DFT results

Formula	Space group	Case	Theory	Result	observed
AlN	P6$_{3}$/mmc	P = 1.5 GPa	r²SCAN+rVV10	a-axis lattice constant 3.097 Å; unit cell dimension c 6.962 Å; density ρ 2.354 g/cm³; average nearest-neighbour interatomic distance 1.788 Å; mean Al-site bond distance (CN = 3) 1.788 Å	AlN (graphite-like (g-AlN), P63/mmc): a = 3.08 Å (film, few-monolayer epitaxial layer on nitrided Si(111)); AlN (point group 6mm, P63mc) at ambient pressure: density 3.26 g/cm³
Sc$_{2}$InAl$_{3}$N$_{6}$	Amm2	under biaxial strain of -2% in the (001) plane	DFT (PBE)	a-axis lattice constant 4.304 Å; lattice parameter b 4.309 Å; unit cell dimension c 13.18 Å; density ρ 5.026 g/cm³; average nearest-neighbour interatomic distance 2.074 Å	-
SnWO$_{5}$	Amm2	under biaxial strain of +1% in the (010) plane	DFT (PBEsol)	a-axis lattice constant 3.846 Å; lattice parameter b 3.772 Å; unit cell dimension c 13.69 Å; density ρ 6.397 g/cm³; average nearest-neighbour interatomic distance 1.905 Å; distance from oxygen to the closest atom in its first coordination shell 1.777 Å	-
BaCa$_{2}$F$_{6}$	P$\bar{3}$m1	under biaxial strain of -1.6% in the (0001) plane	DFT (PBEsol)	a-axis lattice constant 3.978 Å; unit cell dimension c 19.90 Å; density ρ 4.037 g/cm³; average nearest-neighbour interatomic distance 2.374 Å; distance from fluorine to the closest atom in its first coordination shell 2.299 Å; maximum first-shell bond length around fluorine 3.204 Å	-